Computed values

PBE+SOC gives ordered AlAs0.25Sb0.75 in R3m, no. 160 (under biaxial strain of +3% in the (0001) plane) a calculated E_g (direct) of 0.186 eV.

r2SCAN gives Cs4BiVCl12 in R-3m a magnetic moment of 0.03 μ_B/atom.

HSE06@PBE predicts that monoclinic AlNbO4 (under biaxial strain of +3% in the (100) plane) has a calculated band gap of 5.38 eV.

PBEsol predicts that La2ZnSiO6 in P4/mmm, no. 123 has an a-axis length of 3.818 Å, a lattice constant c of 7.650 Å, a density ρ of 6.957 g/cm³ and an average nearest-neighbor distance ⟨d_NN⟩ of 1.987 Å.

LDA predicts that ZrPtSi2 in Pmn21 has a V/N of 15.2 Å³/atom.

PBEsol gives HfZr2SiO8 in P-4m2, no. 115 a V/N of 10.5 Å³/atom.

PBEsol predicts that In3GaAl2Sb6 in P-4m2 has an a-axis length of 4.488 Å, a lattice constant c of 18.89 Å, a density ρ of 5.230 g/cm³, an average nearest-neighbor distance ⟨d_NN⟩ of 2.712 Å, a shortest Sb–X distance (X in the first shell) of 2.678 Å and a maximum distance from Sb to its first-shell neighbors of 2.804 Å.

HSEsol gives Sr2TiSnO6 in P4/mmm, no. 123 a calculated E_g (direct) of 4.561 eV.

PET-MAD-S 1.6 (machine-learned potential) gives HfZr4C2N3 in Cm a K_0 of 213 GPa.

TPSS predicts that InGaPSb in R3m, no. 160 (remark: doubtful: the gap is so narrow that the bands may be crossed or inverted) has a calculated band gap of 0.12 eV.

PBEsol predicts that ZrSnSe4 in I-4, no. 82 has a formation enthalpy of -0.58 eV atom⁻¹.

PW91 gives a two-dimensional structure of Mg2SiSe6S (remark: doubtful) a CBM depth below vacuum of 4.71 eV.

PET-OMat-S (machine-learned potential) gives TiVCN in R3m, no. 160 a formation enthalpy of -1.05 eV atom⁻¹.

PBE+D3(BJ) gives MgB2I8 in P-3m1 (remark: doubtful) a harmonic average of the effective mass of holes over crystal directions of 1.271 m_e.

MACE-MPA-0 (machine-learned potential) gives Na2PtC2 in P-3m1 a V/N of 18.9 Å³/atom.

PBE gives Hf2ZrWSi4 in Pmmm, no. 47 (at p = 12 GPa) a V/N of 15.7 Å³/atom.

PBE gives Ba4GaTaO8 in C2/m, no. 12 (uniaxial [100] strain of +1.2%) (remark: doubtful) a harmonic average of the effective mass of holes over crystal directions of 3.640 m_e.

PBE gives WMo3S4Te4 in P3m1, no. 156 (remark: doubtful: it includes the strain energy of another functional's geometry) a formation enthalpy of -0.46 eV atom⁻¹.

PBEsol gives a sheet of In3GaSe3S (-0.75% biaxial strain in its plane) an average nearest-neighbor distance ⟨d_NN⟩ of 2.513 Å, a geometric thickness (center to center of the outermost atoms) of 5.268 Å, a shortest Se–X distance (X in the first shell) of 2.488 Å and a maximum distance from Se to its first-shell neighbors of 2.663 Å.

PBE gives Pb2SnNbO6 in P4/mmm, no. 123 (at p = 12 GPa) a density of states within about 0.2 eV of the Fermi energy of 0.496 states/eV per atom.

MS2 gives Mn3Sn in I4/mmm a magnetic moment of 0.25 μ_B/atom.

vdW-DF-cx gives CoAg2Al5 in P-3m1, no. 164 (uniaxial [0001] strain of +1.6%) a density of states within about 0.2 eV of the Fermi energy of 0.442 states/eV per atom, a near-E_F spin polarization of -3.72 % and a maximum site-projected spin moment of 0.539 μB.

SevenNet-l3i5 (machine-learned potential) predicts that Ti3Sn in Pm-3m, no. 221 (uniaxial [001] strain of -0.75%) has a V/N of 18.1 Å³/atom.

PBE predicts that Ge2ZrTiO6 in R3m, no. 160 (remark: doubtful) has an electron band mass of 1.50 m_e.

GFN1-xTB (tight binding) predicts that PbTe in P6_3/mmc, no. 194 (under biaxial strain of -3% in the (0001) plane) has a lowest zone-center optical phonon frequency (negative if imaginary) of 47.74 1/cm.

MACE-MPA-0 (machine-learned potential) gives Sn2GeSiO8 in I-4 (remark: without LO-TO splitting) a highest optical phonon frequency at Γ of 822 1/cm.

PBE gives PbZrNSb in P3m1, no. 156 a density ρ of 7.424 g/cm³, an average nearest-neighbor distance ⟨d_NN⟩ of 2.480 Å, an a-axis length of 3.505 Å, a lattice constant c of 9.127 Å and a mean radius of the first coordination shell around the antimony site of 2.960 Å.

MACE-MPA-0+D3(BJ) (machine-learned potential) gives ordered MoS1.5Se0.5 in R3m, no. 160 (under biaxial strain of -1% in the (0001) plane) a V/N of 17.9 Å³/atom.

HSE03 predicts that ScInAl2N4 in P3m1, no. 156 (at p = 1.5 GPa) has a calculated band gap of 2.52 eV.

PBE gives B6As5N in P31m, no. 157 a density ρ of 5.078 g/cm³, an average nearest-neighbor distance ⟨d_NN⟩ of 1.866 Å, an a-axis length of 5.643 Å, a lattice constant c of 5.376 Å and an average nearest-neighbor distance at the 4-coordinate As site of 2.092 Å.

PBE predicts that TaW in R-3m, no. 166 has a density ρ of 17.22 g/cm³, an average nearest-neighbor distance ⟨d_NN⟩ of 2.793 Å, an a-axis length of 3.066 Å, a lattice constant c of 12.96 Å and a minimum pair distance r_min around W sites of 2.793 Å.

PET-OMat-S (machine-learned potential) gives PdFe in Pm-3m (remark: not the ground state) a formation enthalpy of 0.06 eV atom⁻¹.